Computed values

* SbAlO3 (P4mm), lattice parameters set to SbFeO3 values: DFT-LDA effective mass of electrons 0.33 m₀